Calculated properties

formula & symmetry & case & functional & remark & result \\
\hline
LaHgAsO & P4/nmm & - & HSE06 & - & E$_f$ -1.8 eV atom⁻¹ \\
CaRh2GaSi & I4mm & - & LAK & - & mean density of states in a window of roughly ±0.2 eV centred on E$_F$ 0.399 states/eV per atom \\
Ba5Te3SSe & Cm & +3.6% shear strain between [001] and [010] & PBEsol & - & minimum optical phonon frequency ω$_{min}$ at the Γ point (imaginary modes negative) 44.39 cm-1 \\
Lu$_2$InSn$_3$O$_6$ & C2/m & -1% biaxial strain in the (010) plane & r²SCAN & - & minimum optical phonon frequency ω$_{min}$ at the Γ point (imaginary modes negative) 48.07 cm-1 \\
CsCl-type CoFe & - & -1% biaxial strain in the (111) plane & HSE06 & without LO-TO splitting & ω$_{max}$(Γ) 288 cm-1 \\
Ta$_3$TiRh$_4$ & I4/mmm & - & r2SCAN+rVV10 & - & mean density of states in a window of roughly ±0.2 eV centred on E$_F$ 0.846 states/eV per atom \\
ordered K$_{0.5}$Na$_{0.5}$MgAs & P4mm & - & MN15 & - & calculated bandgap 2.9 eV \\
VSCl & C2/m & - & PBEsol & - & mean density of states in a window of roughly ±0.2 eV centred on E$_F$ 0.554 states/eV per atom; spin polarization near the Fermi level -27.47 %; highest spin moment of any atom 0.506 μB \\